First-principles data

As measured, BN (P63/mmc) has a formation enthalpy of -250.91 kJ/mol (hexagonal (h-BN), 298 K). At the MS2 level, h-boron nitride (P6_3/mmc) (remark: doubtful: it includes the strain energy of another functional's geometry) shows an enthalpy of formation of -1.31 eV atom⁻¹.
According to LAK, TaRuN2 (P-6) has a density of states within about 0.4 eV of the Fermi energy of 0.555 states/eV per atom.
According to PET-OMat-S (machine-learned potential), VTi2ZrN4 (P2/m) (+2% biaxial strain parallel to (010)) has a volume of 10.4 Å³ per atom.
According to r²SCAN+D3(BJ), mercuric bromide (HgBr2) (P4_2/nmc) (-2% biaxial strain parallel to (001)) (remark: without LO-TO splitting) has a highest Γ-point phonon frequency of 171 cm^-1.
At the PBE level, Mn2FePtZn4 (Pmmm) shows a net magnetization of 1.04 μ_B/atom.
Experimentally, ScH2 (Fm-3m) has a formation enthalpy of -200 kJ/mol. At the PBEsol level, fcc scandium dihydride shows an enthalpy of formation of -0.76 eV atom⁻¹.
According to PBE+D3(BJ), CuAuBr2 (P3m1) has a calculated density of 7.608 g/cm³, an avg. NN distance rNN of 2.625 Å, a lattice parameter along the a axis of 3.848 Å, a lattice parameter c of 14.31 Å and a mean distance between the copper site and the 7 closest atoms of 2.540 Å.
At the r²SCAN level, Sn2SiC (Cm) shows a d_avg (Sn site to first-shell neighbours) of 2.810 Å.
At the PBE level, TiTaC2 (R3m) (+2% biaxial strain parallel to (0001)) shows an out-of-plane strain ε⊥ for the (0001) orientation of -1.898 %.
At the PBEsol level, ordered Hf0.5Ti0.5N (P-6m2) (-1% biaxial strain parallel to (11-20)) shows a density of states within about 0.2 eV of the Fermi energy of 0.253 states/eV per atom, a strain energy of 4.347 meV atom⁻¹ and a mean in-plane normal stress in the tension-positive convention of -6.617 GPa.
According to PBE+D3(BJ), HAlO2 (Cmc21) (+1.6% biaxial strain in the (010) plane) has a static k value of 8.0.
At the PBE level, CuAu-ordered Ga0.5Al0.5N (-1.5% biaxial strain parallel to (110)) shows a lattice parameter along the a axis of 3.169 Å, a lattice parameter c of 4.395 Å, a calculated density of 4.695 g/cm³, an avg. NN distance rNN of 1.913 Å, a shortest center-to-vertex distance in the Ga coordination polyhedron of 1.959 Å and a longest Ga bond length in the first coordination shell of 1.959 Å.